Calculated properties

Q: What does r²SCAN give for a Zn atom (neighbours O at 1.95, 1.98, 1.98 and 1.99 Å; H at 1.94 Å; nearest metal Ga at 2.95 Å; 1.94 Å from the defect) at interstitial H (charge 0; as H on metal; nearest metals Zn at 1.8 Å, Zn at 1.9 Å, Ga at 2.5 Å, Zn at 2.8 Å and Ga at 3.2 Å) in a-InGaZnO$_4$ cooled at a rate of 3 × 10¹² K/s (remark: a learned potential made the glass; the structure isn't a minimum in HSE06; this form is never the stable one in HSE06)?
A: The s contribution to the local spin moment in the PAW sphere is -0.006 electrons, the on-site p spin magnetisation within the PAW radius is -0.001 electrons and the spin-up minus spin-down d occupation in the atom's PAW sphere is 0.057 electrons.

Q: What does RPBE//rev-vdW-DF2 give for N$_2$H$_4$* → 2 NH$_2$* on Ru(10-11)?
A: The forward barrier E$_a$,fwd, referenced to the adsorbed reactant is 0.43 eV and the E$_a$,app (from the gas-phase reactant) is -0.54 eV.